Computed values

cubic Mo [Im3̄m, no. 229], complex of an interstitial N atom and a substitutional S_Mo defect, pair at 2.40 Å in a cell of 108 lattice sites, no bridging host atoms, 5 Mo in the first shell of N / r²SCAN / change in relaxation volume upon pair formation 0.3 Å^3 / max. displacement of a matrix atom 0.26 Å / QTAIM atomic charge q(N) -1.38 e / shortest N-Mo interatomic distance 1.99 Å / QTAIM atomic charge q(S) -0.95 e / shortest S-Mo interatomic distance 2.34 Å
hexagonal Ru [P6₃/mmc, no. 194], Cu_Ru-O_i pair, pair at 1.80 Å in a cell of 96 lattice sites, no bridging host atoms, 3 Ru in the first shell of O / r²SCAN / change in relaxation volume upon pair formation -1.3 Å^3 / max. displacement of a matrix atom 0.19 Å / QTAIM atomic charge q(Cu) 0.27 e / shortest Cu-Ru interatomic distance 2.43 Å / Cu off-site displacement 0.41 Å / QTAIM atomic charge q(O) -0.96 e